formula  space group  theory  result
Sr$_{2}$Au$_{3}$ZnGe$_{4}$  P$\bar{4}$m2, #115  r2SCAN meta-GGA  average Bader charge of Sr 1.44 e; average Bader charge of Au -0.93 e; average Bader charge of Zn 0.21 e; average Bader charge of Ge -0.07 e
K$_{4}$GeSiSe$_{6}$  P1, #1  r2SCAN+rVV10  average Bader charge of K 0.82 e; average Bader charge of Ge 1.04 e; average Bader charge of Si 2.22 e; average Bader charge of Se -1.09 e
CaMg$_{3}$In$_{2}$  C2/m, #12  r2SCAN meta-GGA  average Bader charge of Ca 1.34 e; average Bader charge of Mg 1.20 e; average Bader charge of In -2.47 e
C$_{7}$H$_{6}$Cl$_{4}$N$_{2}$O$_{2}$  Cc, #9  r2SCAN+rVV10  average Bader charge of C 0.58 e; average Bader charge of H 0.33 e; average Bader charge of O -1.26 e; average Bader charge of N -1.35 e; average Bader charge of Cl -0.19 e
Ba$_{3}$Cu$_{2}$Cd$_{2}$Sb$_{4}$  P$\bar{3}$m1, #164  r2SCAN+rVV10  average Bader charge of Ba 1.31 e; average Bader charge of Cu -0.20 e; average Bader charge of Cd 0.33 e; average Bader charge of Sb -1.05 e
BaYAuTeSe$_{2}$  Cmcm, #63  r2SCAN+rVV10  average Bader charge of Ba 1.44 e; average Bader charge of Y 1.94 e; average Bader charge of Au -0.36 e; average Bader charge of Te -0.82 e; average Bader charge of Se -1.10 e
NbMn$_{4}$Zn  F$\bar{4}$3m, #216  r2SCAN meta-GGA  average Bader charge of Nb 0.82 e; average Bader charge of Mn -0.19 e; average Bader charge of Zn -0.07 e
KSr$_{2}$PuO$_{5}$  Immm, #71  r2SCAN+U  average Bader charge of K 0.86 e; average Bader charge of Sr 1.59 e; average Bader charge of Pu 2.54 e; average Bader charge of O -1.31 e